Computed values

Crystal & Symmetry & Functional & Average distance between Zn and its 3 nearest neighbours [angstrom] \\
\hline
ZnPdIr2B2 & Cc & DFT (PBE) & 2.537 \\